First-principles data

We ran HSE06 on Co3CuIn4 (P3m1) and found that its net moment is 0.8 μB per atom. When ThCr2Si2-type NpFe$_{2}$Ge$_{2}$ is calculated with LDA, the net moment is 0.6 μB per atom. When Y$_{2}$Mo$_{2}$O$_{7}$ (#227) (at 15 GPa) is calculated with TM, the net moment is 0.4 μB per atom. We ran MS0 on CoPd$_{7}$Si$_{2}$ (#139) and found that its net moment is 0.3 μB per atom. We ran PBEsol on MgCoO$_{2}$ (#47) and found that its net moment is 0.0 μB per atom. We ran MS1 on CoNi$_{5}$Cu$_{4}$ (#123) (-2.4% uniaxial strain along [100]) and found that its net moment is 0.5 μB per atom. When CoIr$_{2}$In$_{3}$ (#164) (on the lattice of CoNi2In3) is calculated with r²SCAN, the net moment is 0.2 μB per atom. When MnZnCd$_{2}$In$_{3}$ (#12) is calculated with vdW-DF, the net moment is 0.5 μB per atom. When ScCu$_{2}$Co (#123) (on the lattice of ScIr2Co) is calculated with LDA, the net moment is 0.0 μB per atom. When NaAc2FeSe6 (Fm-3m) is calculated with PBEsol, the net moment is 0.2 μB per atom. We ran r2SCAN+rVV10 on CsRbMgCrH6 (P3m1) (spins ferromagnetic) and found that its net moment is 0.2 μB per atom. When Cr$_{3}$Rh$_{13}$ (#38) (at 16 GPa) is calculated with mBEEF, the net moment is 0.3 μB per atom.